{"formula": "FeTaO4 (iron(III) tantalate)", "sg": "No. 12", "xc": "r2SCAN+U", "formation energy per atom [eV atom⁻¹]": -2.58}
{"formula": "NaNpO4", "sg": "No. 65", "xc": "r2SCAN meta-GGA", "formation energy per atom [eV atom⁻¹]": -2.54}
{"formula": "Ge2Si", "sg": "No. 138", "xc": "r2SCAN+rVV10", "formation energy per atom [eV atom⁻¹]": 0.06}
{"formula": "CdGaAlGeP4", "sg": "No. 82", "xc": "r2SCAN meta-GGA", "formation energy per atom [eV atom⁻¹]": -0.37}
{"formula": "As3S4Cl", "sg": "No. 31", "xc": "r2SCAN meta-GGA", "formation energy per atom [eV atom⁻¹]": -0.27}
{"formula": "MgNiO2", "sg": "No. 166", "xc": "HSE06 hybrid DFT", "formation energy per atom [eV atom⁻¹]": -2.15}
{"formula": "Mg2InSbO6", "sg": "No. 146", "xc": "r2SCAN+rVV10", "formation energy per atom [eV atom⁻¹]": -2.30}
{"formula": "GdNbO4 (gadolinium niobate)", "sg": "No. 15", "xc": "r2SCAN meta-GGA", "formation energy per atom [eV atom⁻¹]": -3.41}
{"formula": "double perovskite Y2CoMnO6", "xc": "HSE06 hybrid DFT", "formation energy per atom [eV atom⁻¹]": -2.66}
{"formula": "KBaPdTaO6", "sg": "Pnnm", "xc": "r2SCAN+rVV10", "formation energy per atom [eV atom⁻¹]": -2.36}
{"formula": "CsLa2Y2Te5", "sg": "No. 194", "xc": "r2SCAN+rVV10", "formation energy per atom [eV atom⁻¹]": -1.72}
{"formula": "Pr2Ni15", "sg": "R-3m", "xc": "r2SCAN meta-GGA", "formation energy per atom [eV atom⁻¹]": -0.09}